Task: estimate the r²SCAN result for ScNi2B in Pnma.
Answer: density 6.39 g/cm³, energy above competing phases 54 meV/atom, cohesive energy 5.41 eV/atom and states at Fermi level 0.54 per eV per atom

Task: estimate the r2SCAN+rVV10 result for Pb2SbBr in R-3m, #166.
Answer: density 7.74 g/cm³, energy above competing phases -11 meV/atom and cohesive energy 3.05 eV/atom

Task: estimate the r²SCAN result for Sc4B in Cmcm, #63.
Answer: density 3.08 g/cm³, energy above competing phases 103 meV/atom, cohesive energy 4.63 eV/atom and states at Fermi level 0.81 per eV per atom

Q: What does r²SCAN give for AlMgSr2N3 in Cm, #8?
A: The density is 4.25 g/cm³, the energy above competing phases is 50 meV/atom and the cohesive energy is 4.36 eV/atom.

Q: What does r2SCAN+rVV10 give for GeSe3 in C2221, #20?
A: The density is 4.51 g/cm³, the energy above competing phases is 38 meV/atom and the cohesive energy is 3.23 eV/atom.
Measurements on GeSe3 (amorphous) find a density of 4.355 g/cm³ (293 K).

Task: estimate the r²SCAN result for iron telluride in P63/mmc, #194.
Answer: density 7.28 g/cm³ and states at Fermi level 0.675 per eV per atom
Experimentally, FeTe (tetragonal, P4/nmm) has a density of 6.8 g/cm³ (298 K).

Q: What does r²SCAN give for Sr5O3 in Pmmn, #59?
A: The density is 3.89 g/cm³, the energy above competing phases is 55 meV/atom, the cohesive energy is 4.36 eV/atom and the states at Fermi level is 0.23 per eV per atom.

Q: What does r²SCAN give for ordered AuGa1.5Al0.5 in C2221, #20?
A: The density is 9.73 g/cm³, the energy above competing phases is 43 meV/atom, the cohesive energy is 3.39 eV/atom and the states at Fermi level is 0.28 per eV per atom.